At the r2SCAN+rVV10 level, one H2O molecule in TiSi$_2$O$_6$ in the amorphous state (solute at rest in its lowest-energy site in one amorphous cell, centred 2.46 Å from the nearest atom of the solute-free host, minimum solute–host separation r(H–O) = 2.10 Å) (remark: a learned potential made the glass; bonds of the glass change) shows a highest harmonic vibrational wavenumber of the guest in the rigid glass of 3730 cm⁻¹, an ω$_{harm}$ of the guest (2nd highest mode, fixed host) of 3650 cm⁻¹, a 3rd highest harmonic frequency of the guest (host atoms fixed) of 1580 cm⁻¹, a rigid-host harmonic frequency ω of guest mode 4 (in descending order of frequency) of 610 cm⁻¹, a rigid-host harmonic frequency ω of guest mode 5 (in descending order of frequency) of 480 cm⁻¹ and a rigid-host harmonic frequency ω of guest mode 6 (in descending order of frequency) of 420 cm⁻¹.
According to r2SCAN+rVV10, one N2 molecule in GeSe in the amorphous state (at one cell's bottleneck, in a ring of 9 Ge and 6 Se atoms, centred 2.09 Å from the nearest atom of the undisturbed glass, closest contact N to Ge 2.50 Å, at the transition state) (remark: a learned potential made the glass; a lower path may be missing; the top is approximate, as no saddle converged) has a highest harmonic vibrational wavenumber of the guest in the rigid glass of 2290 cm⁻¹, an ω$_{harm}$ of the guest (2nd highest mode, fixed host) of 290 cm⁻¹, a 3rd highest harmonic frequency of the guest (host atoms fixed) of 200 cm⁻¹, a rigid-host harmonic frequency ω of guest mode 4 (in descending order of frequency) of 200 cm⁻¹ and a rigid-host harmonic frequency ω of guest mode 5 (in descending order of frequency) of 160 cm⁻¹.
According to r2SCAN+rVV10, one N2 molecule in GeS$_2$ in the amorphous state (guest at the saddle point, in the migration bottleneck of one glass model, centred 2.39 Å from the nearest atom before gas insertion, tightest contact N to S 2.88 Å) (remark: a learned potential made the glass; the top is approximate, as no saddle converged) has a highest harmonic vibrational wavenumber of the guest in the rigid glass of 2480 cm⁻¹, an ω$_{harm}$ of the guest (2nd highest mode, fixed host) of 200 cm⁻¹, a 3rd highest harmonic frequency of the guest (host atoms fixed) of 170 cm⁻¹, a rigid-host harmonic frequency ω of guest mode 4 (in descending order of frequency) of 150 cm⁻¹ and a rigid-host harmonic frequency ω of guest mode 5 (in descending order of frequency) of 150 cm⁻¹.
According to r2SCAN+rVV10, one triplet O2 molecule in HfO$_2$ in the amorphous state (solute at rest in its lowest-energy site in one amorphous cell, centred 2.48 Å from the nearest atom of the solute-free host, minimum solute–host separation r(O–Hf) = 2.45 Å) (remark: a learned potential made the glass; the search can miss sites where the gas takes an electron or reacts) has a highest harmonic vibrational wavenumber of the guest in the rigid glass of 1550 cm⁻¹, an ω$_{harm}$ of the guest (2nd highest mode, fixed host) of 280 cm⁻¹, a 3rd highest harmonic frequency of the guest (host atoms fixed) of 240 cm⁻¹, a rigid-host harmonic frequency ω of guest mode 4 (in descending order of frequency) of 170 cm⁻¹, a rigid-host harmonic frequency ω of guest mode 5 (in descending order of frequency) of 160 cm⁻¹ and a rigid-host harmonic frequency ω of guest mode 6 (in descending order of frequency) of 130 cm⁻¹.